Calculated properties

When Zr2TiS2Se4 [P3m1] is calculated with r²SCAN (remark: doubtful: it includes the strain energy of another functional's geometry), the energy of formation is -1.55 eV/atom.

When ordered Sn0.5Si0.5C [Pmm2] is calculated with rev-vdW-DF2 (remark: doubtful), the mean Fermi velocity is 6.469 10⁵ m/s.

We ran r2SCAN+D3(BJ) on InGa7Se7S [P3m1] (at 4.5 GPa) and found that its lattice constant a is 3.678 Å, its lattice constant c is 30.45 Å, its density is 5.529 g/cm³, its mean distance to the nearest neighbour is 2.418 Å, its shortest distance from Ga to its first shell of neighbours is 2.343 Å and its longest distance from Ga to its first shell of neighbours is 2.556 Å.

We ran GGA-PBEsol on Mg2TlAl2 [P2/m] and found that its volume is 20.7 Å³/atom.

We ran MACE-MPA-0 (machine-learned potential) on ordered Cd0.75Mg0.25S0.5Te0.5 [R3m] and found that its elastic constant C44 is 12.71 GPa, its Poisson's ratio (Hill average) is 0.344, its longitudinal speed of sound in a polycrystal is 3.626 km/s, its transverse speed of sound in a polycrystal is 1.768 km/s and its elastic Debye temperature is 188.7 K.

We ran LDA on PS3F [Pc] (+1.2% biaxial strain in the (100) plane) and found that its hole mass (harmonic mean over directions) is 1.449 m_e.

We ran PET-MAD-S 1.6 (machine-learned potential) on SrCaZnS3 [Cmcm] and found that its lowest optical phonon at the zone centre (negative if imaginary) is 57.01 cm⁻¹.

When Co6CdCu2Si3 [Cmmm] is calculated with PET-OMat-S (machine-learned potential), the lowest optical phonon at the zone centre (negative if imaginary) is 119.5 cm⁻¹.

We ran PET-OMat-S (machine-learned potential) on Ag2AuIn [P4/mmm] and found that its shear modulus (Hill average) is 16.07 GPa, its Young's modulus (Hill average) is 45.34 GPa, its elastic constant C11 is 97.83 GPa, its elastic constant C12 is 89.76 GPa, its elastic constant C13 is 72.05 GPa and its elastic constant C33 is 101.1 GPa.

We ran HSE06+BSE on NaCuSe [Cmme] (-1% isotropic strain within the (001) plane) and found that its median energy of the optical transitions is 4.668 eV.

We ran MVS on C2H12Tl2N2 [P21/c] and found that its calculated smallest direct gap is 4.194 eV.

When TaIr2 [Cmmm] (uniaxial strain ∥ [100]: -1.5%) is calculated with GGA-PBEsol, the density of states within about 0.2 eV of the Fermi level is 0.494 states/eV per atom, the energy relative to the unstrained cell is 3.717 meV/atom and the uniaxial stress, positive in tension is -5.053 GPa.